Computed values

rhombohedral Sr2SbI [R-3m, #166] was studied in r²SCAN, where its directionally averaged hole effective mass (harmonic mean) equals 0.578 m_0, its arithmetic mean of the Voigt and Reuss shear moduli equals 14.58 GPa, its aggregate Young's modulus Y (VRH) equals 36.38 GPa, its second-order elastic constant C11 equals 48.67 GPa and its second-order elastic constant C12 equals 15.16 GPa. orthorhombic GaAl5P3As3 [Pmm2, #25] was studied in DFT-LDA, where its directionally averaged hole effective mass (harmonic mean) equals 0.335 m_0. Within GGA-PBEsol, GaSbO4 [P2/c] (remark: doubtful) is found to have a directionally averaged hole effective mass (harmonic mean) of 4.421 m_0. cubic Fr2NaGaF6 [Fm-3m, #225] was studied in GGA-PBEsol (remark: doubtful), where its directionally averaged hole effective mass (harmonic mean) equals 2.911 m_0.